Zn8TiSn15O40 [Cm]
functional: HSEsol
net magnetic moment μ: 0.00 Bohr magnetons per atom